Simulation summary

Calculations on an O atom (bonded to 3 In and 1 Zn at 1.97 to 2.60 Å) in amorphous In-Ga-Zn-O (In:Ga:Zn = 3:1:2) (defect-free, quenched sample 3) with LAK on r²SCAN geometries (remark: such values missed their lab check; a learned potential made the glass) yield a ¹⁷O QCC (C_Q) of 2.79 MHz.
With CCSD(T)//ωB97X-D3(BJ), we obtain for the gas-phase dissociative electron attachment e⁻ + W(O)Me2 → W(O)Me⁻ + CH3 (remark: not checked against measurements; a ground state's spin is unsure) a thermochemical threshold at 0 K of 1.79 eV.
With PBEsol, we obtain for the step edge parallel to [0001] between (10-10) terraces of hexagonal Ru (ruthenium metal) (space group P6<sub>3</sub>/mmc) (unreconstructed, terrace ending in a close pair of planes, one layer high, from the vicinal (3-1-20) surface with terraces 6.7 Å wide, second lowest-energy edge termination in PBEsol, whose least coordinated atom is Ru with 5 neighbours) (remark: such dipoles came out smaller than the few measured ones) a step-edge dipole p<sub>step</sub> per unit cell along the step (positive if the work function drops) of 0.390 D.
Calculations on fluorine at an interstitial site (F<sub>i</sub>) in m-hafnium dioxide (net spin 1 μB at charge 0 and 0 μB at charge -1, in a metastable form at charge -1) with HISS (remark: such values missed their lab check) yield an E<sub>em</sub> for electron capture at q = 0 (vertical, if radiative) of 2.35 eV and a vertical photoionization energy for electron emission from charge state -1 of 6.05 eV.
With LAK with a full core hole on r²SCAN geometries, we obtain for an O atom (neighbours Zn at 1.96 Å (which has 4 O), In at 2.18 Å (6 O), In at 2.19 Å (6 O), In at 2.20 Å (6 O)) in amorphous In-Ga-Zn-O (In:Ga:Zn = 5:1:3) (defect-free, quenched sample 1, 1 eV broadening, energy scale calibrated to ZnO's measured peak) (remark: not checked against measurements; a learned potential made the glass) an oxygen K-edge photoabsorption cross section at peak 1 of 3 of 0.82 Mb, an O K-edge absorption cross section at the 2nd of 3 peaks of 0.75 Mb and an O K-edge XAS peak height (absolute cross section, 3rd of 3 peaks) of 0.67 Mb.
Calculations on interstitial osmium (Os<sub>i</sub>) in cubic OsSi (osmium monosilicide) (space group Pm-3m) (Os-Os dumbbell on Os's site, oriented about ⟨01-1⟩) with r²SCAN + dilute-defect thermodynamics with r²SCAN vibrations (remark: not checked against measurements; uses lower magnetic states in which it wasn't relaxed) yield a log10 of the equilibrium defect site fraction (per lattice site) at 400 °C, on-stoichiometry of -61.2, a base-10 logarithm of the equilibrium number of defects per lattice site at 400 °C in off-stoichiometric material with 0.2 at.% excess osmium of -57.1 and a base-10 logarithm of the equilibrium number of defects per lattice site at 400 °C in off-stoichiometric material with 0.2 at.% excess silicon of -65.3.
With rev-vdW-DF2 on r²SCAN+rVV10 geometries, we obtain for the reaction B-N + H2 → B-H + H-N of one molecule with one B-N bond in Si<sub>28</sub>B<sub>24</sub>N<sub>54</sub>C<sub>8</sub>H<sub>10</sub> model of amorphous SiBCN with 8 at.% hydrogen (at one 1.49 Å bond picked as typical, with the attacked B bonded to 2 N and 1 C, and the leaving N to 1 B and 2 Si at angles of 104° and 129° to the bond) (remark: barely checked against measurements; the glass is a bond-switching model; other bonds change too; this glass's gap and easiest reactions may be those of defects; probably about 0.2 eV too low, to judge by coupled cluster on molecules) a saddle-point energy (isolated molecule + pristine glass taken as zero) of 1.73 eV and an E<sub>a</sub> (from the molecule's lowest state next to the bond) of 1.92 eV.
With r²SCAN+rVV10, we obtain for one tantalum atom on an unsupported 1T-phase HfSe<sub>2</sub> monolayer with one selenium vacancy on the upper side (where it lands from below) (remark: the spin state depends on the k-mesh) a m<sub>Hirshfeld</sub>(Ta) of 0.07 Bohr magnetons and a total magnetization of 1 Bohr magnetons.
With LAK on r²SCAN geometries, we obtain for a Ga atom (bonded to 4 O; 3.58 Å from the defect) at interstitial H (charge +1; as a hydroxyl; nearest metals Zn at 2.5 Å, Zn at 2.5 Å, In at 2.6 Å, Zn at 2.7 Å and Ga at 3.1 Å) in non-crystalline InGaZnO<sub>4</sub> (remark: such values missed their lab check; a learned potential made the glass; includes a lasting rearrangement of the glass) a quadrupole interaction constant C_Q of the ⁷¹Ga nucleus of 16.6 MHz.
Calculations on the gas-phase reaction Zr(iBu)(OMe)3 → ZrH(OMe)3 + Me2C=CH2 with CCSD(T)//PBE0-D3(BJ) (remark: not checked against measurements) yield a 298 K reaction enthalpy of 101.4 kJ/mol.
With r²SCAN+rVV10, we obtain for adsorbed Au cluster of size n = 5 on Cu(100) (lowest flat-lying form) a d<sub>min</sub>(Au-Au) in the cluster of 2.69 Å, a closest contact with a surface Cu atom of 2.50 Å, a net Bader charge of the cluster of -1.46 e, a Σm_Hirshfeld over the cluster atoms (spin only) of 0.0 Bohr magnetons and an adhesion energy of the cluster to the support, without cluster relaxation energy (positive = attractive) of 12.11 eV.
Calculations on an extra Na atom in organosilicate glass (SiCOH) with two methyl groups to three Si (charge +1, mean over cells) with DD-PBE0 on r²SCAN geometries (remark: not checked against measurements; the glass is a bond-switching model) yield a diffusion barrier for 10 Å of travel starting at the global-minimum site of 0.77 eV.